1. amorphous InGaZnO₄ generated with a cooling rate of 270 K/ps, O atom (bonded to 1 In and 2 Ga at 1.78 to 2.05 Å), defect-free, melt-quenched sample 8: LAK on r2SCAN geometries (remark: such values missed their lab check; a learned potential made the glass; the sign means little, as η is near 1) ¹⁷O quadrupolar coupling constant C_Q -5.02 MHz